First-principles data

La₂SbI₂ (R-3m); r2SCAN+D3; cell volume per atom: 39.3 A^3/atom
RuSi₂BP₅ (P1); GGA-PBE; cell volume per atom: 15.4 A^3/atom
K₂Ta₃Se₉ (Amm2); r²SCAN; cell volume per atom: 29.6 A^3/atom
LaNiF₇ (P2₁); r²SCAN; cell volume per atom: 14.1 A^3/atom
LaFeIrO6 (P312); r2SCAN+U; cell volume per atom: 13.4 A^3/atom
ScAu₂Ga (Fm-3m); r²SCAN; cell volume per atom: 17.7 A^3/atom
CoOF (cobalt oxyfluoride) (Pmn2₁); r2SCANh; cell volume per atom: 10.3 A^3/atom
Sr4CaSb4 (Cmce); r2SCAN+rVV10; cell volume per atom: 34.2 A^3/atom
La3CoAl (R3); r²SCAN; cell volume per atom: 28.3 A^3/atom
ZrMnSi (P4/nmm); r2SCAN+rVV10; cell volume per atom: 15.8 A^3/atom
EuZn2Ge2 (I4/mmm); r²SCAN; cell volume per atom: 19.5 A^3/atom
KCuNi₂S₄ (I-4m2); r²SCAN; cell volume per atom: 19.0 A^3/atom
Co₃Si₄O₁₂ (C2/m); r2SCAN+U; cell volume per atom: 11.7 A^3/atom
BaCu₂P₂ (I4/mmm); r²SCAN; cell volume per atom: 19.3 A^3/atom
UPd₂Al₃ (P6/mmm); r²SCAN; cell volume per atom: 17.7 A^3/atom
rhombohedral lead scandium niobate (R3m); r2SCAN+rVV10; cell volume per atom: 13.6 A^3/atom